DFT results

Compound, System, Functional, Remark, Result
a-Si3N4 surface bearing 4.3 NH2 groups and 4.3 NH groups per nm², "reaction N-H* + Hf(MeCp)2Me2 → N-Hf(MeCp)Me2* + MeCpH (Hf(MeCp)2Me2 = dimethylbis(methylcyclopentadienyl)hafnium), 2.33 nm² cell, gas at 10 Pa", transition-state theory on r2SCAN+rVV10, this method missed its lab check on sticking probabilities; its edge-sharing tetrahedra may be unusually reactive; one patch of a glass that a learned potential made; the slab has a lower form; with estimated vibrations, log10 of the prefactor of the reaction from the adsorbed state in s⁻¹ (250 °C) 10.8; log10 of the rate constant of the reaction from the adsorbed state in s⁻¹ (250 °C) -6.8
CH3OH* → CH3O* + H* on Ru(10-15), -, r2SCAN+rVV10//rev-vdW-DF2, the same calculation in rev-vdW-DF2 missed its lab check, activation barrier from the adsorbed reactant 0.45 eV; energy of the transition state relative to the gas-phase reactant -0.74 eV
gas-phase dissociative electron attachment e⁻ + InH(NEt2) → In(NEt2)⁻ + H, -, B2GP-PLYP-D3(BJ)//ωB97X-D3(BJ), not checked against measurements, thermochemical threshold energy at 0 K 0.84 eV
a-InGaZnO4, "O atom (neighbours In at 2.12 Å (which has 4 O), Ga at 2.12 Å (6 O), In at 2.13 Å (6 O), In at 2.42 Å (6 O); 2.21 Å from the defect) at an O vacancy (charge +2; the missing O was bonded to 3 In and 1 Ga; nearest metals In at 2.1 Å, Ga at 2.3 Å, In at 2.5 Å, In at 3.0 Å and Ga at 3.3 Å)", LAK on r2SCAN geometries, such values missed their lab check; a learned potential made the glass; includes a lasting rearrangement of the glass, quadrupole coupling C_Q of ¹⁷O -2.77 MHz; field-gradient asymmetry η 0.32